With r²SCAN+rVV10, we obtain for α-Mg3Bi2(0001) (top layer Mg, then Bi) a tensile surface stress averaged over directions of 0.1 N/m. With r²SCAN, we obtain for Zr(C2O4)(OH)2(11-1) [C2/c, monoclinic] (top layer H, then O) a tensile surface stress averaged over directions of 0.4 N/m.